Simulation summary

DFT (LDA) gives a neutral Te vacancy in MoTaS₂Te₂ in P6̄m2, No. 187 (24-atom cell, from the pure elements) (remark: doubtful: it includes the strain energy of another functional's geometry) an E_form of 0.9 eV. PET-OMat-S (machine-learned potential) gives a neutral Te vacancy (site 3 of 4) in ordered W₀.₂₅Mo₀.₇₅Te₂ in Pmm2, No. 25 (24-atom cell, from the pure elements) (remark: doubtful: it includes the strain energy of another functional's geometry) an E_form of 2.7 eV. PET-MAD-S 1.6 (machine-learned potential) gives the neutral N interstitial in ordered TaAs₁.₅P₀.₅ in Cm, No. 8 (36-atom cell, from the pure elements) an E_form of 1.7 eV. PET-MAD-S 1.6 (machine-learned potential) predicts that a neutral Si-on-C antisite in CSi7 in Amm2 (32-atom cell, C-rich) has an E_form of -1.9 eV.